DFT results

interstitial oxygen near the interface of SiO2 on Si3N4, within amorphous Si3N4, 2.4 Å off interface 1, attached to 2 Si in charge state q = 0, to 2 Si in charge state q = -2 / HISS (remark: one site in one model; a metastable level in HSE06; the same calculation in HSE06 missed its lab check) / (0/-1) charge transition level above the VBM of amorphous Si3N4: 2.92 eV / (-1/-2) charge transition level above the VBM of amorphous Si3N4: 2.00 eV